Compound  Space group  Case  Functional  Remark  Average electron effective mass [mₑ]
BiO4SSeY3  Amm2  -  TPSS  -  0.95
Cs3O2Rb  R-3m  -  LDA  -  0.34
GeHfO4  Cmmm  -  BLYP  -  0.34
AlCl6Ga  C2  -  LDA  doubtful  0.87
AlInS4Sr  Ama2  -  GGA-PBE  -  0.37
GaGeO7ScSi  P1  -  GGA-PBEsol  -  0.44
Hf3S5Se3Zr  Pm  -  PBE+D3(BJ)  -  0.43
Se2Zr  -  atomically thin sheet  GFN1-xTB (tight binding)  -  0.89